Calculated properties

Task: estimate the LAK result for rutile stannic oxide (+1.2% biaxial strain parallel to (001)).
Answer: strain energy per atom 3.213 meV per atom and avg. in-plane stress (+ = tension) 3.756 GPa

Task: estimate the GGA-PBEsol result for Y4As2Te3 (space group P-6m2) (keeping the Y4As2Se3 lattice).
Answer: elastic tensor component C11 99.03 GPa, elastic tensor component C12 122.7 GPa, elastic tensor component C13 51.24 GPa, elastic tensor component C33 112.5 GPa and elastic tensor component C44 8.16 GPa